Computed values

TlCrF6 [R-3] by LDA+U => net spin moment 0.38 μB per atom
Pd6NiBi [P4/mmm], uniaxial [001] strain of +2% by DFT-HSE06 => net spin moment 0.29 μB per atom